crystal; symmetry; case; theory; remark; result
trigonal Ag2Zn7; P-31m, no. 162; -; DFT (PBEsol); -; "lattice constant a 4.806 Å; lattice constant c 6.579 Å"
BaSrSi; F-43m; (110) surface, 5.5 Å film; N12-SX; -; calculated band gap 0.61 eV
rhombohedral perovskite lanthanum gallate; -; -; hybrid DFT (HSE06); -; energy of formation -2.80 eV/atom
monoclinic dizirconium carbide (Zr2C); C2/m, no. 12; S-on-C substitution, sublattice concentration 1/12; DFT (r2SCAN); -; density of states within about 0.4 eV of the Fermi level 0.580 states/eV per atom
tetragonal BaCa2Mg; P4/mmm, no. 123; (110) face, 5.5 Å thick film; MS-PBEl; doubtful: it includes the strain energy of another functional's geometry; surface energy 0.38 J/m2
cubic copper(I) tetracyanoborate (CuBC4N4); P-43m, no. 215; F-on-C substitution, sublattice concentration 1/16; hybrid DFT (HSE06); doubtful: this method may have relaxed the cell to another structure than the given one; substitution energy 2.30 eV
8H-zinc(II) sulfide; -; Ti-on-Zn substitution (site 4 of 4), sublattice concentration 1/24; r2SCANh; -; "calculated gap between filled and empty levels 1.490 eV; net spin moment of the cell 2 μB; largest spin moment on one atom 1.535 μB"
cubic ZrAuCu4; F-43m, no. 216; neutral antisite Cu on the Zr sublattice, 24-atom supercell, referenced to the pure elements; AM05; doubtful: it includes the strain energy of another functional's geometry; defect formation energy 2.71 eV
rhombohedral FePd3; R-3m, no. 166; (11-20) face, 6.8 Å thick film; DFT (r2SCAN); -; "density of states within about 0.2 eV of the Fermi level 0.797 states/eV per atom; spin polarisation near the Fermi level -43.25 %; largest spin moment on one atom 3.456 μB"
tetragonal SrIr2SnSb; P4/nmm, no. 129; -; DFT (PBEsol); -; volume 21.5 Å³/atom
trigonal Hf4CN3; P-3m1, no. 164; -; PET-MAD-S 1.6 (machine-learned potential); -; energy of formation -1.67 eV/atom
monoclinic Li4NbFe3O12; P2, no. 3; neutral Fe monovacancy (site 2 of 3), 40-atom supercell, referenced to the pure elements; DFT (r2SCAN); "not the ground state; doubtful"; defect formation energy 10.05 eV
LaFeSi3; I4mm; neutral Fe interstitial, 25-atom cell; SCAN; doubtful: the average over energy may be far from the value at the Fermi level itself, and can even change the other way; density of states within about 0.4 eV of the Fermi level 0.459 states/eV per atom
trigonal lead borophosphate (PbBPO5); P3121, no. 152; neutral O monovacancy (next to 1 P), 24-atom supercell, referenced to the pure elements; hybrid DFT (HSE06); -; defect formation energy 4.12 eV
monoclinic FeIr4; C2/m, no. 12; Cu-on-Fe substitution, sublattice concentration 1/6; DFT (PBEsol); -; "density of states within about 0.4 eV of the Fermi level 0.950 states/eV per atom; spin polarisation near the Fermi level 0.79 %; net spin moment of the cell 2.482 μB; largest spin moment on one atom 2.413 μB"
orthorhombic SrMgCu10; Pmmm, no. 47; neutral Cu monovacancy (site 4 of 5), 24-site supercell; r2SCAN+SOC; -; density of states within about 0.4 eV of the Fermi level 0.332 states/eV per atom
rhombohedral Cd3Zn2Se2Te3; R3m, no. 160; (11-20) face, 6.5 Å thick film; MACE-MPA-0 (machine-learned potential); -; surface energy 0.22 J/m2
orthorhombic Pt4In3Ga; Fmmm, no. 69; -; PET-OMAD-S (machine-learned potential); doubtful: it relaxed to a cell whose proportions differ from the given one's by over 8%; volume 16.8 Å³/atom
orthorhombic Ti4O; Pmmm, no. 47; -; PBEsol+DMFT; -; "largest lasting moment of a d shell in the paramagnet 0.197 μB; largest instantaneous moment of a d shell 1.655 μB"
monoclinic LaIn3Bi2; C2/c, no. 15; (001) face, 9.2 Å thick film; DFT (r2SCAN); -; work function 3.86 eV
orthorhombic Al2GeO5; Cmcm, no. 63; (001) face, 4.7 Å thick film; DFT (r2SCAN); -; surface energy 1.92 J/m2
AgInTiS3; -; (010) slab, approximately 8 Å thick, indexed in the ordered unit cell, with Hg on the outermost In sites; vdW-DF3-opt1; -; work function 5.17 eV
tetragonal Sr2RuNiSi2; P-4m2, no. 115; -; HSE12s; -; density of states within about 0.4 eV of the Fermi level 0.416 states/eV per atom
trigonal AuSnSb; P3m1, no. 156; neutral antisite Sn on the Sb sublattice, 27-site supercell; DFT (r2SCAN); -; "mean outward shift of the defect site's first shell of neighbours 0.034 Å; largest shift of a host atom 0.045 Å"